DFT results

Crystal, Space group, Case, Theory, Result, experimental value
TaMo2N, P4/nmm, -, DFT-r2SCAN, mass density 12.21 g/cm^3; cohesive energy E_c 6.66 eV atom⁻¹; electronic DOS g(E_F) 0.263 per eV per atom, -
tetragonal B2 Cs1 Ir2, I4/mmm, -, r2SCAN+rVV10, mass density 8.82 g/cm^3; ΔE vs. competing phases -72 meV per atom; cohesive energy E_c 5.97 eV atom⁻¹; electronic DOS g(E_F) 0.27 per eV per atom, -
orthorhombic Li2ZrO3 (lithium metazirconate), Cmmm, -, DFT-r2SCAN, mass density 3.94 g/cm^3; ΔE vs. competing phases -19 meV per atom; cohesive energy E_c 5.85 eV atom⁻¹, "Li2ZrO3 (C2/c): density = 4150 kg/m³, or 4.15 g/cm³ (298 K, theoretical density)"
triclinic Ca1 Li1 Lu1 Mg3 N4, P1, -, DFT-r2SCAN, mass density 4.75 g/cm^3; cohesive energy E_c 4.31 eV atom⁻¹, -
tetragonal Au1 Sb1 Ta3 W2, I4/mmm, -, DFT-r2SCAN, mass density 15.27 g/cm^3; cohesive energy E_c 6.61 eV atom⁻¹; electronic DOS g(E_F) 0.604 per eV per atom, -
hexagonal As1 Ni3 Te2, P63/mmc, -, DFT-r2SCAN, mass density 7.48 g/cm^3; ΔE vs. competing phases 69 meV per atom; cohesive energy E_c 3.74 eV atom⁻¹; electronic DOS g(E_F) 0.62 per eV per atom, -
monoclinic HgV2O6 (mercury(II) metavanadate), C2/m, -, r2SCAN+U, mass density 5.84 g/cm^3; ΔE vs. competing phases -13 meV per atom, -
ScCo3B2, P6/mmm, no spin, DFT-r2SCAN, mass density 6.72 g/cm^3; cohesive energy E_c 5.55 eV atom⁻¹; electronic DOS g(E_F) 0.513 per eV per atom, -